First-principles data

MoFeGa [I4mm]
functional: AM05
remark: doubtful
volume: 12.8 A^3/atom

TaMo5N6 [C2/m]
functional: PET-MAD-S 1.6 (machine-learned potential)
VRH shear modulus G: 157.8 GPa
E_VRH: 399.0 GPa
ν_VRH: 0.265
longitudinal wave velocity of the polycrystalline aggregate: 6.962 km s⁻¹
vt (polycrystal): 3.940 km s⁻¹
Debye temperature from elastic constants: 602.7 K